{"formula": "amorphous In-Ga-Zn oxide (In:Ga:Zn = 1:4:1)", "case": "48 Ga atoms, defect-free, quenched sample 6", "xc": "HSE06 on r2SCAN geometries", "remark": "such values missed their lab check; a learned potential made the glass", "overall mean magnitude of the ⁷¹Ga NMR quadrupolar coupling C_Q [MHz]": 16.7, "average absolute nuclear quadrupole coupling constant (C_Q) of ⁷¹Ga for the 36 sites with 4-fold oxygen coordination [MHz]": 17.0, "average absolute nuclear quadrupole coupling constant (C_Q) of ⁷¹Ga for the 11 sites with 5-fold oxygen coordination [MHz]": 15.6}
{"formula": "a-InGaZnO (In:Ga:Zn = 2:1:3)", "case": "12 Ga atoms, quenched structure 6, no defects", "xc": "r²SCAN", "remark": "such values missed their lab check; a learned potential made the glass", "overall mean magnitude of the ⁷¹Ga NMR quadrupolar coupling C_Q [MHz]": 15.1, "average absolute nuclear quadrupole coupling constant (C_Q) of ⁷¹Ga for the 8 sites with 4-fold oxygen coordination [MHz]": 15.4, "average absolute nuclear quadrupole coupling constant (C_Q) of ⁷¹Ga for the 4 sites with 5-fold oxygen coordination [MHz]": 14.4}
{"formula": "a-InGaZnO (In:Ga:Zn = 1:1:4)", "case": "12 Ga atoms, quenched structure 6, no defects", "xc": "r²SCAN", "remark": "such values missed their lab check; a learned potential made the glass", "overall mean magnitude of the ⁷¹Ga NMR quadrupolar coupling C_Q [MHz]": 14.4, "average absolute nuclear quadrupole coupling constant (C_Q) of ⁷¹Ga for the 9 sites with 4-fold oxygen coordination [MHz]": 14.7, "average absolute nuclear quadrupole coupling constant (C_Q) of ⁷¹Ga for the 3 sites with 5-fold oxygen coordination [MHz]": 13.8}